First-principles data

FeAl5 (space group I4/mcm) by r2SCAN -> root-mean-square Fermi velocity 3.78 10⁵ m/s, plasma frequency along a 2.43 eV, plasma frequency along b 2.43 eV, plasma frequency along c 3.11 eV
NdNiAl2 (space group Cmcm) by r2SCAN -> root-mean-square Fermi velocity 4.63 10⁵ m/s, plasma frequency along a 4.37 eV, plasma frequency along b 3.69 eV, plasma frequency along c 3.02 eV